First-principles data

- wurtzite AlN, (11-20) surface plane, 4.7-Å-thick slab: HSE06@PBE ionization potential (IP) 6.24 eV [expt.: AlN (P63mc): ionisation energy 9.5 eV (air-exposed epitaxial film, unchanged after sputter and anneal, synchrotron ARUPS)]
- Zr2AlC MAX phase (P63/mmc), substitutional B impurity at the C site, on 1 of 8 sublattice sites: r²SCAN a-axis length 3.331 Å, c 14.61 Å, average bond length at the dopant site (6 nearest neighbors) 2.343 Å, relative change in mean atomic volume 0.880 %
- HfTiSiGe (Pm): LDA N(E) within ~0.2 eV of EF 0.337 states/eV per atom
- SiSeS (I212121): PBEsol formation enthalpy -0.53 eV atom⁻¹
- BPS4 (I222), neutral P vacancy, (001)-oriented, in-plane biaxial strain of +2.4%, supercell size 36 atoms: r2SCAN+D3(BJ) total magnetization of the cell 1 Bohr magnetons, largest single-site spin moment (m_max) 0.142 Bohr magnetons
- TaW (Cmmm), (100) surface plane, 6.4-Å-thick slab: PBEsol work function Φ 4.13 eV
- BaPbTi2O6 (P4mm), neutral Ti vacancy, 30-atom supercell: HSE06 calculated energy separation between the highest filled and lowest empty states 1.397 eV
- auricupride (AuCu3), (111) surface plane, 4.4-Å-thick slab: PBE+D3(BJ) (remark: doubtful) N(E) within ~0.2 eV of EF 0.328 states/eV per atom
- IrPtSi2 (Pmc21): PET-OMat-S (machine-learned potential) Voigt–Reuss–Hill shear modulus 84.31 GPa, VRH Young's modulus 221.2 GPa
- ZrNCl, neutral Zr vacancy in a sheet, 24-atom supercell: revTPSS (remark: doubtful: the run may have ended in a false, metastable or unconverged electronic or spin state) total magnetization of the cell 4 Bohr magnetons, largest single-site spin moment (m_max) 0.496 Bohr magnetons
- TiWAgCu2 (I4mm): PBEsol formation enthalpy 0.20 eV atom⁻¹
- Cu5Al (C2/m): EAM (force field) bulk elastic modulus 144 GPa